2H-moly disulfide (P6_3/mmc, hexagonal), Se_S-Re_Mo complex, 2H polytype, at the measured lattice, charge +1 / DFT (r2SCAN) / q_Bader(S) averaged over 3 atoms 2.5 Å from the defect center: -0.56 e / q_Bader(Mo) averaged over 2 atoms 2.6 Å from the defect center: 1.22 e / average Bader charge of 2 S atoms 3.4 Å from the defect center (lower-valued of 2 types at that distance): -0.61 e / mean Bader charge on the 2 S atoms in the higher-valued of 2 groups at 3.4 Å from the defect centre: -0.55 e / q_Bader(Mo) averaged over 2 atoms 3.4 Å from the defect center: 1.27 e / q_Bader(Mo) averaged over 2 atoms 4.1 Å from the defect center: 1.27 e